Calculated properties

Calculations on CoNi3In12 in Amm2 with DFT (r2SCAN) yield a ΔE_mix vs. P42/mnm CoIn3 and P42/mnm NiIn3 of 1.909 meV atom⁻¹.